Simulation summary

1. Os(10-10) surface (P63/mmc, #194), 11.9 Å thick layer: DFT-r2SCAN γ_surf 3.69 J m⁻²